Computed values

## reaction Ru(dmpd)2* → Ru(CH3C(CH)CHC(CH2)CH3)(dmpd)* + H* on Ru(0001) precovered with 7.5 NH per nm², 1.59 nm² cell, dmpd: 2,4-dimethylpentadienyl
rev-vdW-DF2 results
remark: the barrier may be too high, as the path starts above the reactants' lowest state
C-H distance in the transition state (breaking bond): 1.59 Å
magnitude of the transition state's imaginary frequency (rigid slab): 798 cm-1
net Bader charge on the adsorbate in the transition state: -0.54 e
zero-point correction to the forward barrier: -0.26 eV

## Mo(N(CH3)2)4* → Mo(CH3NCH2)(N(CH3)2)3* + H* on O-precovered Mo(110) (11.4 O/nm²), in-plane cell area 1.75 nm²
rev-vdW-DF2 results
remark: the layer has a lower arrangement that the search missed
C-H distance in the transition state (breaking bond): 1.56 Å
magnitude of the transition state's imaginary frequency (rigid slab): 887 cm-1
net Bader charge on the adsorbate in the transition state: 0.90 e
zero-point correction to the forward barrier: -0.14 eV

## surface reaction CH3C(O)CHCHCHCH(ads) + O(ads) → CH3C(O)CHCHCHC(ads) + OH(ads) on Rh(211)
rev-vdW-DF2 results
C-H distance in the transition state (breaking bond): 1.34 Å
H-O distance in the transition state (forming bond): 1.26 Å
magnitude of the transition state's imaginary frequency (rigid slab): 1455 cm-1
net Bader charge on the adsorbate in the transition state: -1.14 e
zero-point correction to the forward barrier: -0.13 eV